Calculated properties

- SiGe (space group F-43m) doped with 7.3×10²⁰ cm⁻³ Be occupying 3.12% of the Si sublattice, ordered alloy, periodic array of neutral dopants, at the undoped r2SCAN lattice, no spin-orbit coupling: LAK on r2SCAN geometries (remark: not checked against measurements) Fermi level depth below the valence band maximum (undoped host, rigid-band approximation, same hole concentration) 0.442 eV, density of states at EF with the host bands unperturbed and EF shifted to give the same hole concentration 5.6e+21 per eV per cm³